Simulation summary

α-cristobalite SiO₂(101) slab bearing 4.9 single silanols (≡Si-OH) per square nanometer of surface, band of the Si-O stretch of O bonded to Hf and Si (one mode per cell) at the reacting site after the step O-H* + Hf(MeCp)2Me(OMe) → O-Hf(MeCp)2Me* + MeOH, 1.6 nm² per periodic cell | rev-vdW-DF2 (remark: such values missed their lab check in r2SCAN+rVV10; the product may have lower forms) | harm. freq. 997 1/cm